Simulation summary

Task: estimate the PBEsol result for CaMgCo2N2 [P-4m2].
Answer: largest site-resolved magnetic moment 0.67 μB, magnetisation μ0M 0.00 T, magnitude of the spin polarization at the Fermi level 0.00 % and energy gain of the FM state over the most stable alternative spin configuration -9 meV per magnetic atom

Task: estimate the r2SCAN+rVV10 result for SnPb3Te4 [P4/mmm, No. 123].
Answer: ΔEf -0.43 eV/atom

Task: estimate the r²SCAN result for LaAlTcO5 [C2/c].
Answer: ΔEf -2.86 eV/atom

Q: What does PBEsol give for ZnCo [Pnma, No. 62]?
A: The volume is 11.6 Å³/atom.

Task: estimate the r2SCAN+U result for a (112)-oriented MnCs3Cl5 surface [I4/mcm, No. 140].
Answer: E_surf 0.18 J m-2

Q: What does r²SCAN give for NiMnY2Si2 [P2_1/m, No. 11]?
A: The volume is 18.0 Å³/atom.

Q: What does r²SCAN give for β-Ge3N4?
A: The magnetic moment per atom is 0.00 μB/atom.

Task: estimate the r²SCAN result for AlPO4 [Pnma, No. 62].
Answer: density ρ 3.33 g/cm³, ΔE vs. competing phases 66 meV/atom and cohesive energy (E_coh) 5.85 eV/atom
In the lab, AlPO4 (berlinite, P3121) shows a density of 2.62 g/cm³ (calculated from X-ray cell).